Computed values

* gas-phase ligand exchange PtH(MeCp)(CH3)2 + SiH4 → PtH2(MeCp)(CH3) + SiH3CH3: ωB97X-D3(BJ) Pt–H internuclear separation for the new bond in the first-listed product 1.55 Å, Pt–H Mayer bond order in the first product (new bond) 0.87, Hirshfeld charge q(Pt) in the first product 0.34 e, new Si–C bond length in the second product 1.87 Å, MBO(Si–C) for the new bond in the second product 1.10, Hirshfeld partial charge q(Si) in the second product 0.31 e